DFT results

compound  symmetry  method  result
Ca2AcUS6  R3  r²SCAN+rVV10  energy above hull (E_hull) 112 meV/atom; atomisation energy per atom 5.37 eV per atom; density 4.53 g/cc; SOC-corrected formation energy -2.110 eV per atom
Ti8C3N4  C2/m, #12  DFT-r2SCAN  ε_1 at 633 nm -2.5; imaginary permittivity ε″ at 633 nm 18
BaPd2H4  I41/a, #88  DFT-r2SCAN  interband part of Im ε(ω) at a photon energy of 0.5 eV 40; interband part of Im ε(ω) at a photon energy of 0.75 eV 25; interband part of Im ε(ω) at a photon energy of 1 eV 15; interband part of Im ε(ω) at a photon energy of 1.25 eV 21; interband part of Im ε(ω) at a photon energy of 1.5 eV 12; interband part of Im ε(ω) at a photon energy of 2 eV 6.9
Li3Ca2RuO6  C2/m, #12  r²SCAN shifted to the HSE06 gap  refractive index (589 nm, nearly ⊥ ab plane) 2.11; refractive index n at 11° from [100] (λ = 589 nm) 2.14; index of refraction at 6° to the b-axis for a wavelength of 589 nm 2.16
TiBO3  C2/c, #15  r²SCAN+U shifted to the HSE06 gap  long-wavelength index of refraction 1.94; ε_∞ 3.75; n(589 nm) 1.99; double refraction at long wavelengths 0.077; double refraction for 589 nm light 0.084; photon energy at which the direct absorption coefficient reaches 1 μm⁻¹ 2.88 eV
Ba6Nb5S17  P1, #1  r²SCAN+rVV10 shifted to the HSE06 gap  index of refraction at 44° to the b-axis for a wavelength of 589 nm 2.78; refractive index n at 48° from [100] (λ = 589 nm) 3.42; index of refraction at 47° to the b-axis for a wavelength of 589 nm 3.74
Ca2Au3ZnSi4  P-4m2, #115  DFT-r2SCAN  volume 18.5 Å³/atom
LaMg2Ni3  P6/mmm, #191  DFT-r2SCAN  elastic stiffness constant C11 156 GPa; elastic stiffness constant C12 64.6 GPa; elastic stiffness constant C13 43.2 GPa; elastic stiffness constant C33 130 GPa; elastic stiffness constant C44 33.7 GPa
BaTb2O4  Pnma, #62  DFT-r2SCAN  principal EFG component V_zz at the Ba site -9.41 ×10²¹ V/m²; EFG asymmetry parameter η at the Ba site 0.22; magnitude of C_Q(Ba) 53.7 MHz; highest zero-field quadrupole resonance frequency of the Ba nuclei 27.1 MHz
HfTi2Pd4Sb4  I-42m, #121  DFT-r2SCAN  magnitude of C_Q(Ti) 1.61 MHz; highest zero-field quadrupole resonance frequency of the Ti nuclei 0.344 MHz
PdPt2Te6  P-31m  r²SCAN+rVV10  volume 24.8 Å³/atom
Y6Pt2In  Immm, #71  DFT-r2SCAN  Y 4d orbital occupancy per atom 2.0; occupied Y 4d band centre relative to E_F -1.73 eV; Pt 5d orbital occupancy per atom 8.9; occupied Pt 5d band centre relative to E_F -3.81 eV; In 5s orbital occupancy per atom 1.2; occupied In 5s band centre relative to E_F -5.73 eV